MACE-MPA-0 (machine-learned potential) run on monoclinic Hf₅Zr₂N₂ (No. 12), O substitutional on N, 1 in 8 finished: substitutional energy = -1.74 eV
r²SCAN run on rhombohedral Sr₈Ir₄Co₃Pt (No. 160) (remark: doubtful: it includes the strain energy of another functional's geometry) finished: Sr₂IrPt–Sr₂IrCo mixing energy (R3m endmembers as reference) = 2.441 meV/atom
HSEsol run on AuCu₂Zn, (110) surface slab, about 9 Å thick ({101} on the underlying tetragonal axes), with Hg for the outermost Au (remark: doubtful) finished: mean density of states in a window of roughly ±0.2 eV centred on EF = 0.233 states/eV per atom
r²SCAN run on hexagonal MnFe₆Ga (No. 187), neutral missing Fe atom (site 2 of 2), 24-atom cell finished: average nearest-neighbor outward relaxation at the defect site = -0.032 Å, maximum atomic displacement in the host lattice = 0.486 Å